First-principles data

In experiments on MnSe2 (P-3m1), the saturation moment per atom is 1.3 μB (monolayer, film, approximate, MBE-grown on GaSe-seeded GaAs). According to MGGAC, MnSe2 (P-3m1) (spins parallel) has a total magnetic moment per atom of 1.01 μB/atom.
According to r2SCAN, Cs2UO2Cl4 (C2/m, no. 12) (+4.5% biaxial strain in the (010) plane) has an ε⊥ (normal to the (010) plane) of -2.995 %.